Formula & Symmetry & Case & Method & Result \\
\hline
B & Pnnm, No. 58 & substitutional palladium & the study of a defect (r²SCAN, against HSE06's band edges) & defect formation energy E$_f$ (E$_F$ at midgap, most favorable chemical potentials) 2.95 eV \\
La7Ir5 & C2/m & - & r²SCAN+rVV10 & atomic volume 27 Å³/atom \\